Simulation summary

We ran PBEsol on SrYSe2F (P4/nmm) and found that its c<sub>44</sub> is 1.98 GPa and its Poisson's ratio from the Hill-averaged bulk and shear moduli is 0.397.
We ran HLE16 on the Ge<sub>Sb</sub> defect in trigonal KMgSbCl<sub>6</sub> (P312) (16.7% Ge) and found that its net spin magnetic moment per cell is 1.012 μB and its highest spin moment of any atom is 0.327 μB.
We ran r2SCAN0 on the Sb<sub>Bi</sub> defect in rhombohedral bismuth triselenide (R-3c) (1 in 12) and found that its calculated widest DOS gap near the Fermi level E<sub>F</sub> is 1.689 eV and its calculated HOMO-LUMO energy gap ΔE<sub>HL</sub> is 1.689 eV. In the lab, undoped Bi2Se3 (phase not stated) shows a band gap of 0.3 eV (approximate value).
We ran LDA on a (11-20) film of ZrAuGa (about 9 Å thick, with Ag for the outermost Au) and found that its work function Φ is 4.37 eV.
We ran LDA on the Nb<sub>Pd</sub><sup>0</sup> defect (site 5 of 5) in tetragonal NbPd<sub>14</sub>Ag (P4/mmm) (32-atom cell, from the pure elements) (remark: doubtful: it includes the strain energy of another functional's geometry) and found that its formation enthalpy is -1.89 eV.
When the Zn<sub>Fe</sub> defect in tetragonal Sr<sub>3</sub>CaFe<sub>4</sub>O<sub>12</sub> (P4/mmm) (1 in 8) is calculated with HSE06, the D(E) averaged from about 0.4 eV below to about 0.4 eV above E<sub>F</sub> is 0.059 states/eV per atom, the spin polarisation near the Fermi level is 92.49 %, the net spin magnetic moment per cell is 26 μB and the highest spin moment of any atom is 3.617 μB.
We ran r2SCAN on tetragonal CeTiGe (I4/mmm) and found that its net magnetic moment μ is 0.88 Bohr magnetons per atom.
We ran HSE06 on the Pb<sub>Na</sub> defect (next to 4 As, 5 Na and 3 Tl) in monoclinic Na<sub>2</sub>TlAs (P2<sub>1</sub>/m) (1 in 24) and found that its calculated widest DOS gap near the Fermi level E<sub>F</sub> is 0.608 eV and its calculated HOMO-LUMO energy gap ΔE<sub>HL</sub> is 0.000 eV.
When the Mo<sub>Pd</sub> defect in L12 PdCu<sub>3</sub> (1 in 8) is calculated with HSEsol, the D(E) averaged from about 0.4 eV below to about 0.4 eV above E<sub>F</sub> is 0.330 states/eV per atom.
When the Vac<sub>C</sub><sup>0</sup> defect in hexagonal TiVInC (P6<sub>3</sub>mc) (32-atom cell) is calculated with r2SCAN+D3(BJ)-ATM, the spin polarisation near the Fermi level is 7.07 % and the highest spin moment of any atom is 1.050 μB.
When NiWO4 (P2/c) is calculated with GW (G0W0@r2SCAN) (remark: not the ground state), the calculated widest DOS gap near the Fermi level E<sub>F</sub> is 3.307 eV and the calculated HOMO-LUMO energy gap ΔE<sub>HL</sub> is 3.307 eV. Experiment gives it a band gap of 2.97 eV (wolframite).
When triclinic InSn<sub>11</sub>O<sub>6</sub>F<sub>6</sub>Br<sub>6</sub> (P1) is calculated with LDA, the calculated widest DOS gap near the Fermi level E<sub>F</sub> is 0.573 eV and the calculated HOMO-LUMO energy gap ΔE<sub>HL</sub> is 0.051 eV.
We ran DD-PBE0 on the V<sub>O</sub><sup>0</sup> defect (site 2 of 2) in monoclinic LiCO<sub>2</sub> (P2<sub>1</sub>/c) (32-atom cell) (remark: doubtful) and found that its calculated widest DOS gap near the Fermi level E<sub>F</sub> is 5.502 eV.
We ran WC on triclinic Cd<sub>4</sub>MgZn<sub>3</sub>O<sub>8</sub> (P1) (remark: doubtful: it includes the strain energy of another functional's geometry) and found that its excess enthalpy over a mechanical mixture of Cm CdZnO<sub>2</sub> and Cm CdMgO<sub>2</sub> is -0.629 meV/atom.
When the (010) surface of monoclinic Ca<sub>3</sub>Ga<sub>4</sub>Al<sub>2</sub> (C2/m) (6.6 Å film) is calculated with r2SCAN, the work function Φ is 3.68 eV.
We ran r2SCAN on PdNi5Te6Se2 (R3m) and found that its D(E) averaged from about 0.4 eV below to about 0.4 eV above E<sub>F</sub> is 0.585 states/eV per atom and its excess enthalpy over a mechanical mixture of F-43m PdNi<sub>5</sub>Se<sub>8</sub> and F-43m PdNi<sub>5</sub>Te<sub>8</sub> is 14.77 meV/atom.
We ran HSE06 on the (110) surface of tetragonal Au<sub>5</sub>Cu<sub>3</sub> (P4/mmm) (10.0 Å film) (remark: doubtful: it includes the strain energy of another functional's geometry) and found that its surface energy σ is 1.08 J m⁻².
When the V<sub>Ag</sub><sup>0</sup> defect in hexagonal Ba<sub>2</sub>AgAuAs<sub>2</sub> (P-6m2) (24-atom cell, from the pure elements) is calculated with HSE06 (remark: doubtful: it includes the strain energy of another functional's geometry), the formation enthalpy is 0.85 eV.
When KLuO2 (P63/mmc) is calculated with HISS+SOC, the CBM effective mass is 0.44 m₀.
We ran PBEsol on the (11-20) surface of rhombohedral AgRu (R-3m) (6.8 Å film) and found that its surface energy σ is 1.81 J m⁻².
When Sn substituting for Ge in chalcopyrite CdGeP2 (I-42d) (1 in 8) is calculated with r2SCAN, the substitution energy E<sub>sub</sub> is 0.08 eV.
When the (101) surface of Hf2Co2Au (P4/mbm) (10.2 Å film) is calculated with HISS, the D(E) averaged from about 0.2 eV below to about 0.2 eV above E<sub>F</sub> is 0.518 states/eV per atom.
We ran r2SCAN on tetragonal beryllium diphosphide (P4<sub>1</sub>2<sub>1</sub>2) and found that its enthalpy of formation is -0.38 eV atom⁻¹.
When a neutral O interstitial in Ba2HgPSb (P-1) (30-atom cell, from the pure elements) is calculated with PBEsol, the formation enthalpy is -2.75 eV.
We ran r2SCAN+rVV10 on tetragonal Nb<sub>2</sub>Co<sub>5</sub>Ir (I4/mmm) and found that its V/N is 12.2 Å3/atom.
When W substituting for La in MgLa2GeO6 (R-3) (1 in 6) is calculated with PBEsol, the a-axis lattice constant is 5.488 Å, the unit-cell parameter c is 13.33 Å, the mean dopant–neighbour distance over the 3 closest atoms is 2.151 Å and the volumetric strain based on volume per atom is -0.235 %.
We ran HSE06 on the (001) surface of monoclinic AuAg<sub>6</sub>Zn<sub>2</sub> (C2/m) (9.5 Å film) (remark: doubtful: it includes the strain energy of another functional's geometry) and found that its surface energy σ is 0.87 J m⁻².
We ran PBEsol on the Cl<sub>N</sub> defect (site 4 of 4) in tetragonal Ti<sub>5</sub>Ta<sub>3</sub>N<sub>4</sub> (P4mm) (1 in 16) and found that its substitution energy E<sub>sub</sub> is 4.46 eV.
When orthorhombic SrPb<sub>2</sub>Se<sub>3</sub> (Immm) is calculated with mTASK, the CBM effective mass is 0.22 m₀.
When the (10-10) surface of hexagonal Y<sub>3</sub>PdIn<sub>2</sub>Al<sub>3</sub> (P-62m) (6.2 Å film) is calculated with PBEsol, the work function Φ is 3.47 eV.
When the Ga<sub>Si</sub> defect in tetragonal iron disilicide (1 in 16) is calculated with r2SCAN, the substitution energy E<sub>sub</sub> is 0.10 eV.
We ran r2SCAN on the (001) surface of tetragonal Ca<sub>4</sub>In<sub>2</sub>O (I4<sub>1</sub>/amd) (20.5 Å film) and found that its D(E) averaged from about 0.2 eV below to about 0.2 eV above E<sub>F</sub> is 0.568 states/eV per atom.